{"formula": "Ca2CoH5", "sg": "I4mm", "xc": "DFT-r2SCAN", "formation energy [eV per atom]": -0.56}
{"formula": "stillwellite-type LaSiBO₅", "sg": "P3₁21", "xc": "DFT-r2SCAN", "formation energy [eV per atom]": -3.25}
{"formula": "Cs₂P₄O₁₁", "sg": "C2", "xc": "DFT-r2SCAN", "formation energy [eV per atom]": -2.33}
{"formula": "AgAuS", "sg": "Cmcm", "xc": "HSE06+D3", "formation energy [eV per atom]": -0.05}
{"formula": "Ni₆Fe₃Si₃O₁₆", "sg": "Cm", "xc": "DFT-r2SCAN", "formation energy [eV per atom]": -1.87}
{"formula": "ZnCN₂ (zinc carbodiimide)", "sg": "Fdd2", "xc": "DFT-r2SCAN", "formation energy [eV per atom]": -0.11}
{"formula": "NbV₂O₆", "sg": "C2/m", "xc": "DFT-r2SCAN", "formation energy [eV per atom]": -2.75}
{"formula": "LiSc₂Ag", "sg": "Fm-3m", "xc": "DFT-PBE", "formation energy [eV per atom]": -0.09}
{"formula": "MgCoSi", "sg": "Cmcm", "xc": "DFT-r2SCAN", "formation energy [eV per atom]": -0.26}
{"formula": "claudetite II (diarsenic trioxide)", "sg": "P2₁/c", "xc": "r²SCAN+D4", "formation energy [eV per atom]": -1.27, "expt.": "formation enthalpy = -654.8 kJ/mol (claudetite (monoclinic))"}
{"formula": "RbLiSiN2", "sg": "Cccm", "xc": "DFT-HSE06", "formation energy [eV per atom]": -0.81}
{"formula": "Y₃Pd₂Si₃", "sg": "Cmcm", "xc": "DFT-r2SCAN", "formation energy [eV per atom]": -1.01}